DFT-r2SCAN run on TlHP2O7 [P2_1/c, monoclinic] finished: rate of change of the band gap with pressure = 114 meV/GPa, calculated dE_g/d ln V = -6.08 eV, calculated derivative of the smallest direct gap with respect to ln V = -6.02 eV, K = 53.1 GPa
DFT-r2SCAN run on Ag2TeS3 [Cc, monoclinic] finished: rate of change of the band gap with pressure = -164 meV/GPa, calculated dE_g/d ln V = 4.27 eV, calculated derivative of the smallest direct gap with respect to ln V = 4.27 eV, K = 26.0 GPa
r2SCAN+rVV10 run on OsC3O3I2 [C2/m] finished: rate of change of the band gap with pressure = -65.1 meV/GPa, calculated dE_g/d ln V = 0.68 eV, calculated derivative of the smallest direct gap with respect to ln V = 0.81 eV, K = 10.5 GPa
r2SCAN+rVV10 run on CaBiS2F [P4/nmm] finished: rate of change of the band gap with pressure = -33.7 meV/GPa, calculated dE_g/d ln V = 2.05 eV, calculated derivative of the smallest direct gap with respect to ln V = 2.06 eV, K = 61.0 GPa
DFT-r2SCAN run on CaLaAl3O7 [Cmm2, orthorhombic] finished: rate of change of the band gap with pressure = 25.2 meV/GPa, calculated dE_g/d ln V = -3.00 eV, calculated derivative of the smallest direct gap with respect to ln V = -3.07 eV, K = 119 GPa
DFT-r2SCAN run on InGaN2 [I-42d] finished: rate of change of the band gap with pressure = 26.0 meV/GPa, calculated dE_g/d ln V = -4.31 eV, calculated derivative of the smallest direct gap with respect to ln V = -4.31 eV, K = 166 GPa
r2SCAN+rVV10 run on C16H6CoN10 [P2_1/c, monoclinic] finished: rate of change of the band gap with pressure = 13.9 meV/GPa, calculated dE_g/d ln V = -0.17 eV, calculated derivative of the smallest direct gap with respect to ln V = -0.27 eV, log-log slope of magnetic moment versus volume = 0.00, K = 12.0 GPa
DFT-r2SCAN run on azurite (Cu3(CO3)2(OH)2) finished: rate of change of the band gap with pressure = 11.7 meV/GPa, calculated dE_g/d ln V = -0.51 eV, log-log slope of magnetic moment versus volume = 0.02, K = 43.4 GPa
r2SCAN+U run on CaMnMo2O8 [I-4m2, tetragonal] finished: rate of change of the band gap with pressure = -83.0 meV/GPa, calculated dE_g/d ln V = 7.51 eV, calculated derivative of the smallest direct gap with respect to ln V = 7.51 eV, log-log slope of magnetic moment versus volume = 0.05, K = 90.4 GPa
r2SCAN+rVV10 run on InGaSn2S5 [Cmc2_1, orthorhombic] finished: rate of change of the band gap with pressure = -144 meV/GPa, calculated dE_g/d ln V = 4.23 eV, calculated derivative of the smallest direct gap with respect to ln V = 4.19 eV, K = 29.3 GPa
r2SCAN+rVV10 run on Ge3Te2Se [C2/m, monoclinic] finished: rate of change of the band gap with pressure = -75.0 meV/GPa, calculated dE_g/d ln V = 4.36 eV, calculated derivative of the smallest direct gap with respect to ln V = 4.34 eV, K = 58.1 GPa
DFT-r2SCAN run on BaRhAsO6 [P312, trigonal] finished: rate of change of the band gap with pressure = -0.5 meV/GPa, calculated dE_g/d ln V = 0.05 eV, calculated derivative of the smallest direct gap with respect to ln V = -0.44 eV, log-log slope of magnetic moment versus volume = 0.04, K = 100 GPa
r2SCAN+U+rVV10 run on Tl2MnF5·H2O [Cmcm, orthorhombic] finished: rate of change of the band gap with pressure = 5.3 meV/GPa, calculated dE_g/d ln V = -0.18 eV, log-log slope of magnetic moment versus volume = 0.02, K = 32.9 GPa
r2SCAN+rVV10 run on CsAuSe [Cmcm, orthorhombic] finished: rate of change of the band gap with pressure = -11.2 meV/GPa, calculated dE_g/d ln V = 0.19 eV, K = 16.9 GPa
DFT-r2SCAN run on BaGa2TeO6 [C2/c] finished: rate of change of the band gap with pressure = 9.5 meV/GPa, calculated dE_g/d ln V = -0.53 eV, calculated derivative of the smallest direct gap with respect to ln V = -0.90 eV, K = 55.8 GPa
r2SCAN+rVV10 run on Na3CuSnSe4 [P2_1/c, monoclinic] finished: rate of change of the band gap with pressure = 39.0 meV/GPa, calculated dE_g/d ln V = -1.10 eV, calculated derivative of the smallest direct gap with respect to ln V = -1.10 eV, K = 28.1 GPa
DFT-r2SCAN run on Cs3SrCu2(SCN)7 [I-42m, tetragonal] finished: rate of change of the band gap with pressure = 73.8 meV/GPa, calculated dE_g/d ln V = -1.44 eV, calculated derivative of the smallest direct gap with respect to ln V = -1.36 eV, K = 19.5 GPa
r2SCAN+rVV10 run on C18H32Cl2N12O4Zn [P-1, triclinic] finished: rate of change of the band gap with pressure = -78.2 meV/GPa, calculated dE_g/d ln V = 0.95 eV, calculated derivative of the smallest direct gap with respect to ln V = 0.82 eV, K = 12.1 GPa
r2SCAN+rVV10 run on SrLaAgTe2Se [Cmcm, orthorhombic] finished: rate of change of the band gap with pressure = -50.2 meV/GPa, calculated dE_g/d ln V = 2.21 eV, calculated derivative of the smallest direct gap with respect to ln V = 1.30 eV, K = 44.1 GPa
r2SCAN+U run on CoSb2O4 [P4_2/m, tetragonal] finished: rate of change of the band gap with pressure = -88.7 meV/GPa, calculated dE_g/d ln V = 5.11 eV, calculated derivative of the smallest direct gap with respect to ln V = 3.75 eV, log-log slope of magnetic moment versus volume = 0.01, K = 57.6 GPa
r2SCAN+U run on BiCrNbO6 [Cmm2] finished: rate of change of the band gap with pressure = 1.4 meV/GPa, calculated dE_g/d ln V = -0.26 eV, calculated derivative of the smallest direct gap with respect to ln V = -1.75 eV, log-log slope of magnetic moment versus volume = 0.23, K = 184 GPa
DFT-r2SCAN run on Y2ScN3 [Immm] finished: rate of change of the band gap with pressure = -9.4 meV/GPa, calculated dE_g/d ln V = 1.69 eV, calculated derivative of the smallest direct gap with respect to ln V = 2.55 eV, K = 180 GPa
r2SCAN+U run on CaCr2(PO4)2 [P-1, triclinic] finished: rate of change of the band gap with pressure = -28.6 meV/GPa, calculated dE_g/d ln V = 2.25 eV, calculated derivative of the smallest direct gap with respect to ln V = 2.26 eV, log-log slope of magnetic moment versus volume = 0.10, K = 78.8 GPa
DFT-r2SCAN run on Sc3SbO7 [Cmcm, orthorhombic] finished: rate of change of the band gap with pressure = 11.4 meV/GPa, calculated dE_g/d ln V = -2.14 eV, calculated derivative of the smallest direct gap with respect to ln V = -2.14 eV, K = 188 GPa